Calculated properties

With DFT-r2SCAN, we obtain for N segregated on the Si site at the C49-TiSi2(010)/Si(001) contact interface (1.69×10¹⁴ cm⁻²) (remark: another sort of site lies lower; the contact is strongly strained; an idealized interface; this method failed its lab check) a segregation energy (from the interior of Si) of -2.61 eV, a segregation energy (from the interior of C49-TiSi2) of -2.50 eV and a partition energy (inside C49-TiSi2 less inside Si) of -0.11 eV. Calculations on Li in an interfacial interstitial site of the Si0.75Ge0.25/Si(110) heterostructure (1.19×10¹⁴ cm⁻²) with DFT-HSE06 (remark: the alloy is an ordered stand-in) yield a segregation energy (from the interior of Si) of -0.06 eV, a segregation energy (from the interior of Si0.75Ge0.25) of 0.01 eV and a partition energy (inside Si0.75Ge0.25 less inside Si) of -0.07 eV. Calculations on S segregated on the Si site at the C49-TiSi2(131)/Si(111) contact interface (1.3×10¹⁴ cm⁻²) with DFT-r2SCAN (remark: a lone dopant may differ; an idealized interface; this method failed its lab check) yield a segregation energy (from the interior of Si) of -2.09 eV, a segregation energy (from the interior of C49-TiSi2) of -1.81 eV and a shift of the electron barrier (doped less clean) of 0.03 eV. With DFT-HSE06, we obtain for (110)-oriented MoSi2 contact on (111)-oriented silicon, with indium substituted for silicon at the interface (1.95×10¹⁴ cm⁻²) (remark: the contact is strongly strained; an idealized interface; the same calculation in r2SCAN failed its lab check) a segregation energy (from the interior of Si) of -1.47 eV, a segregation energy (from the interior of MoSi2) of -2.56 eV and a partition energy (inside MoSi2 less inside Si) of 1.08 eV. Calculations on untwinned (type-A) NiSi2(111)/Si(111) heterointerface with In atoms occupying Si sites (0.49×10¹⁴ cm⁻²) with DFT-r2SCAN (remark: an idealized interface; this method failed its lab check) yield a segregation energy (from the interior of Si) of -0.82 eV, a segregation energy (from the interior of NiSi2) of 0.02 eV and a shift of the electron barrier (doped less clean) of 0.01 eV. Calculations on Sc in place of Al or Ga at the interface of AlN on GaN(0001) (0.71×10¹⁴ per cm²) with DFT-r2SCAN yield a segregation energy (from the interior of GaN) of -0.21 eV, a segregation energy (from the interior of AlN) of 0.03 eV and a shift of the band offsets (AlN less GaN) of 0.01 eV. Calculations on (212)-oriented NiSi contact on (001)-oriented silicon, with antimony substituted for silicon at the interface (1.69×10¹⁴ cm⁻²) with DFT-HSE06 (remark: the contact is strongly strained; the reference site may not be converged; a lone dopant may differ; an idealized interface; the same calculation in r2SCAN failed its lab check) yield a segregation energy (from the interior of Si) of -1.05 eV, a segregation energy (from the interior of NiSi) of -1.11 eV and a partition energy (inside NiSi less inside Si) of 0.07 eV. Calculations on Cl as an interstitial at the interface of C49-TiSi2(021) on Si(110) (1.19×10¹⁴ per cm²) with DFT-r2SCAN (remark: another sort of site lies lower; the contact is strongly strained; an idealized interface; this method failed its lab check) yield a segregation energy (from the interior of Si) of -3.76 eV, a segregation energy (from the interior of C49-TiSi2) of -5.98 eV and a partition energy (inside C49-TiSi2 less inside Si) of 2.22 eV.